the aqueous conversion of [Ag(NH2OH)(H2O)3]⁺ (roughly seesaw, singlet, ligand bound by 1 amine N, protonated at O on N) to [Ag(NH2OH)(H2O)]⁺ (linear, singlet, ligand bound by 1 amine N, protonated at O on N) (balanced by liquid water; ligand, in any protonation state: hydroxylamine) was studied in ωB97M-V/SMD//B3LYP-D4 with no outer waters (remark: not checked against measurements), where its ΔG°(25 °C) equals -3.3 kJ/mol.